1. α-cristobalite SiO2(101) with 4.9 single silanols per nm², Ta atom (in C10H31N5Ta; bonded to 5 N, and to O of the surface) of reacted Ta(NMe2)5 (turned into C10H31N5Ta (with H from the slab, on O)), coverage 0.61 per nm²: HSE06 ΔSCF on r2SCAN+rVV10 geometries (remark: not checked against measurements; other products may be lower; less sure for a transition metal in a compound) core-level Ta 4f7/2 binding-energy shift (relative to Ta bonded to 5 N in gaseous Ta(NMe2)5) 1.09 eV
2. clean cubic TaN(100) in a distorted geometry, surface Ta atom (bonded to 5 N and H, and to C of the adsorbate; 0.7 Å below the adsorbate-free surface's top heavy atom; one of 2 alike) beside intact adsorbed AlMe3, adsorption density 0.65 nm⁻²: r2SCAN ΔSCF on r2SCAN+rVV10 geometries (remark: its lab check passed, but had no case like this; the thin slab distorts; the surface is metastable, as it has a lower form; the slab is probably too thin, so it may be 0.4 eV off) Ta 4f7/2 core-level shift with respect to the substrate line -0.08 eV, Ta 4f7/2 core-level shift excluding final-state screening, relative to the same line of the substrate -0.17 eV, ΔBE_final(Ta 4f7/2) vs. substrate peak 0.09 eV
3. amorphous Ta2O5 bearing 4.7 OH groups per square nanometer, surface Ta atom (bonded to 6 O; 2.8 Å below the surface's top heavy atom; one of 3 alike): r2SCAN ΔSCF on r2SCAN+rVV10 geometries (remark: its lab check passed, but had no case like this; one small patch, and a learned potential made the glass; the surface is metastable, as it has a lower form; less sure for a transition metal in a compound) Ta 4f7/2 core-level shift with respect to the substrate line -0.19 eV, Ta 4f7/2 core-level shift excluding final-state screening, relative to the same line of the substrate -0.33 eV, ΔBE_final(Ta 4f7/2) vs. substrate peak 0.14 eV
4. bare RuAl(110), Ta atom (bonded to 5 N, and to 2 Al of the surface) of intact adsorbed Ta(NMe2)5, coverage 1.00 per nm²: RPBE ΔSCF on r2SCAN+rVV10 geometries (remark: not checked against measurements; at best metastable, as a reacted form is lower; less sure for a transition metal in a compound) core-level Ta 4f7/2 binding-energy shift (relative to Ta bonded to 5 N in gaseous Ta(NMe2)5, after adding the adsorbate-free surface's work function) -0.27 eV
5. gaseous tantalum pentafluoride (TaF5), Ta atom (bonded to 5 F), free molecule: PBEsol ΔSCF on r2SCAN+rVV10 geometries (remark: its lab check passed, but lacked some of these elements; less sure for a transition metal in a compound) ΔBE(Ta 4f7/2) vs. gas-phase TaCl5 (reference Ta bonded to 5 Cl) 2.08 eV
6. bare Si(100) in the p(2×2) buckled-dimer reconstruction, Ta atom (bonded to 5 N) of intact adsorbed Ta(NMe2)5, adsorption density 0.85 nm⁻²: r2SCAN ΔSCF on r2SCAN+rVV10 geometries (remark: not checked against measurements; partly dissociated, with a bond stretched by over 18%; at best metastable, as a reacted form is lower; less sure, as electrons probably drifted into a level that the hole pulls down; less sure for a transition metal in a compound) core-level Ta 4f7/2 binding-energy shift (relative to Ta bonded to 5 N in gaseous Ta(NMe2)5) 1.43 eV, final-state (screening) part of the Ta 4f7/2 shift (relative to Ta bonded to 5 N in gaseous Ta(NMe2)5) -2.31 eV
7. surface-hydroxylated m-HfO2(-111) (2.3 OH_t and 2.3 OH_br per nm²), Ta atom (bonded to 5 N, and to O of the surface) of intact adsorbed Ta(NMe2)5, adsorption density 0.76 nm⁻²: PBEsol ΔSCF on r2SCAN+rVV10 geometries (remark: not checked against measurements; at best metastable, as a reacted form is lower; less sure for a transition metal in a compound) core-level Ta 4f7/2 binding-energy shift (relative to Ta bonded to 5 N in gaseous Ta(NMe2)5) -0.27 eV
8. pristine molybdenum (110) substrate, Ta atom (in C8H24N4Ta; bonded to 4 N, and to Mo of the surface) of the adsorbed product of the step Ta(NMe2)5 → Ta(NMe2)4* + NMe2*, adsorption density 0.89 nm⁻²: RPBE ΔSCF on r2SCAN+rVV10 geometries (remark: not checked against measurements; the product may have lower forms; less sure for a transition metal in a compound) core-level Ta 4f7/2 binding-energy shift (relative to Ta bonded to 5 N in gaseous Ta(NMe2)5, after adding the adsorbate-free surface's work function) -0.84 eV
9. NH2- and NH-covered beta-phase Si3N4(0001) (6.0 and 6.0 per nm², respectively), Ta atom (bonded to 5 Cl, and to N of the surface) of intact adsorbed TaCl5, adsorption density 0.67 nm⁻²: r2SCAN ΔSCF on r2SCAN+rVV10 geometries (remark: not checked against measurements; a bond of the surface opens; less sure, as electrons probably drifted into a level that the hole pulls down; less sure for a transition metal in a compound) ΔBE(Ta 4f7/2) vs. gas-phase TaCl5 (reference Ta bonded to 5 Cl) -3.95 eV, core-hole screening part of the Ta 4f7/2 CLS relative to Ta coordinated to 5 Cl in an isolated TaCl5 molecule -1.36 eV
10. bare NiSi (010) substrate (Pnma axes, b < a, c), Ta atom (bonded to 5 Cl, and to 2 Ni and Si of the surface) of intact adsorbed TaCl5, adsorption density 0.89 nm⁻²: PBEsol ΔSCF on r2SCAN+rVV10 geometries (remark: not checked against measurements; the thin slab distorts; the surface is metastable, as it has a lower form; at best metastable, as a reacted form is lower; less sure for a transition metal in a compound) ΔBE(Ta 4f7/2) vs. Ta bonded to 5 Cl in gas-phase TaCl5, after adding the work function Φ of the adsorbate-free surface -3.89 eV
11. clean α-Al2O3(0001), Ta atom (bonded to 5 Cl, and to 3 O of the surface) of intact adsorbed TaCl5, adsorption density 0.73 nm⁻²: r2SCAN ΔSCF on r2SCAN+rVV10 geometries (remark: not checked against measurements; less sure, as electrons probably drifted into a level that the hole pulls down; less sure for a transition metal in a compound) ΔBE(Ta 4f7/2) vs. gas-phase TaCl5 (reference Ta bonded to 5 Cl) -1.43 eV, core-hole screening part of the Ta 4f7/2 CLS relative to Ta coordinated to 5 Cl in an isolated TaCl5 molecule -1.41 eV
12. (111) surface of iridium with 25% of its fcc hollows occupied by oxygen in a 2×2 superstructure, Ta atom (bonded to 5 Cl, and to O of the surface) of intact adsorbed TaCl5, adsorption density 0.98 nm⁻²: r2SCAN ΔSCF on r2SCAN+rVV10 geometries (remark: not checked against measurements; at best metastable, as a reacted form is lower; a bond of the surface opens; less sure for a transition metal in a compound) ΔBE(Ta 4f7/2) vs. Ta bonded to 5 Cl in gas-phase TaCl5, after adding the work function Φ of the adsorbate-free surface -3.23 eV, initial-state Ta 4f7/2 CLS vs Ta bonded to 5 Cl in TaCl5(g), after adding Φ of the adsorbate-free surface -0.99 eV, relaxation contribution to the Ta 4f7/2 chemical shift relative to Ta bonded to 5 Cl in the free TaCl5 molecule, after addition of the adsorbate-free substrate's work function -2.24 eV
13. bare Ru(0001), Ta atom (bonded to 5 Cl, and to 3 Ru of the surface) of intact adsorbed TaCl5, coverage 0.99 per nm²: RPBE ΔSCF on r2SCAN+rVV10 geometries (remark: not checked against measurements; less sure for a transition metal in a compound) ΔBE(Ta 4f7/2) vs. Ta bonded to 5 Cl in gas-phase TaCl5, after adding the work function Φ of the adsorbate-free surface -4.58 eV
14. amorphous InGaZnO4 bearing 6.9 OH groups per square nanometer, Ta atom (in Cl3HOTa; bonded to O and 3 Cl, and to 2 O of the surface) of the adsorbed product of the step O-TaCl4* + H2O → O-TaCl3(OH)* + HCl (earlier: TaCl5 binds at O-H and loses Cl as HCl), adsorption density 0.86 nm⁻²: HSE06 ΔSCF on r2SCAN+rVV10 geometries (remark: not checked against measurements; one small patch, and a learned potential made the glass; the surface is metastable, as it has a lower form; the product may have lower forms; less sure, as electrons probably drifted into a level that the hole pulls down; less sure for a transition metal in a compound) ΔBE(Ta 4f7/2) vs. gas-phase TaCl5 (reference Ta bonded to 5 Cl) -1.97 eV
15. pristine copper (111) substrate, Ta atom (bonded to 5 F, and to Cu of the surface) of intact adsorbed TaF5, adsorption density 1.14 nm⁻²: RPBE ΔSCF on r2SCAN+rVV10 geometries (remark: not checked against measurements; less sure for a transition metal in a compound) ΔBE(Ta 4f7/2) vs. Ta bonded to 5 F in gas-phase TaF5, after adding the work function Φ of the adsorbate-free surface -4.27 eV